Computed values

According to r2SCAN, Pt12CrY3 (P4/mmm) has a calculated band-gap energy of 0.0 eV.
According to HSE06, AuRuSr2N (P4/mmm) has a calculated band-gap energy of 0.0 eV.
At the r2SCAN level, NiCm6Si2S14 (P3) shows a calculated band-gap energy of 1.8 eV.
At the GW (G0W0 from r²SCAN) level, olivine-type CoPO4 shows a calculated band-gap energy of 2.0 eV.
At the HSE06 level, Rb4NaCr3Br12 (Im-3m) shows a calculated band-gap energy of 0.0 eV.
At the r2SCAN level, MoNi9Si2 (P4/mmm) shows a calculated band-gap energy of 0.0 eV.
According to HSE06, Al3Ca2Sr7O12F3 (P1) has a calculated band-gap energy of 6.0 eV.
According to HSE06, VCeNa2O4 (P2/m) has a calculated band-gap energy of 1.8 eV.
According to HSE06, CsSCN (Pnma) has a calculated band-gap energy of 5.5 eV.
At the r²SCAN+rVV10 level, BiAuS2 (Cm) shows a calculated band-gap energy of 1.2 eV.
According to HSE06, GaInCuAgTe4 (I-4) has a calculated band-gap energy of 1.1 eV.
At the r²SCAN+rVV10 level, HgTlCsBr4 (P2_1/m) shows a calculated band-gap energy of 2.7 eV.